With r2SCAN meta-GGA, we obtain for Ni5GaAl2 (space group I4/mmm) a mean atomic volume of 11.4 Å^3/atom.